LuAl3C3 [R-3] / DFT-HSE06 / calculated min. direct gap 2.12 eV / theoretical density 5.42 g/cm^3 / E_hull (compound itself excluded from the hull) 141 meV atom⁻¹
YHfSnN3 [P21/m] / r²SCAN+rVV10 / ΔHf -1.24 eV atom⁻¹
ZrNbO4 [P-1] / DFT-r2SCAN / maximum atomic magnetic moment μ_max 0.48 Bohr magnetons / volume magnetization μ0M 0.17 T / abs(P(EF)) 100 % / energetic preference for ferromagnetism over the lowest-lying alternative ordering 4 meV per magnetic atom
Ta2Zn4N [P2/m] / DFT-r2SCAN / theoretical density 10.68 g/cm^3 / E_hull (compound itself excluded from the hull) 92 meV atom⁻¹ / energy of cohesion 4.18 eV atom⁻¹ / electronic DOS g(EF) 0.34 per eV per atom
C20H18O2N4 [C2/m] / G0W0 with the Bethe-Salpeter equation (from r²SCAN) / G0W0-BSE energy of the first direct exciton 2.05 eV / calculated binding energy of the exciton associated with the optical gap 0.56 eV / binding energy Eb of the lowest singlet exciton (G₀W₀ bands) 0.56 eV
(CH3Cl)2(Cl2) [P21/c] / rev-vdW-DF2 / theoretical density 1.58 g/cm^3 / E_hull (compound itself excluded from the hull) 172 meV atom⁻¹
BiTiSiO5 [P21/c] / r²SCAN+U+rVV10 / atomic volume 12.9 A^3/atom
AgInS2 [Cm] / DFT-r2SCAN / magnetization M 0.00 μB per atom
MnFeSi5 [Pm] / DFT-r2SCAN / atomic volume 13.1 A^3/atom
CeYPaO6 [Imm2] / DFT-r2SCAN / theoretical density 7.86 g/cm^3 / E_hull (compound itself excluded from the hull) 2 meV atom⁻¹ / energy of cohesion 7.42 eV atom⁻¹
CrRuTe3 [Imm2] / r²SCAN+rVV10 / theoretical density 7.74 g/cm^3 / E_hull (compound itself excluded from the hull) 61 meV atom⁻¹ / energy of cohesion 3.95 eV atom⁻¹ / electronic DOS g(EF) 0.19 per eV per atom
Ti7WCo16Si8 [Fm-3m], (110) facet / DFT-r2SCAN / surface energy σ 2.42 J/m^2
Ra2Sb2Te3 [R-3m] / DFT-HSE06 (remark: without spin-orbit coupling) / calculated bandgap energy 0.00 eV
Ca2LuY2Co5C5 [P42/mmc] / DFT-r2SCAN / atomic volume 15.4 A^3/atom
Cs6MgSc4TiS12 [P2/m] / DFT-HSE06 / magnetization M 0.00 μB per atom
Y4B [Pmma] / DFT-r2SCAN / atomic volume 27.4 A^3/atom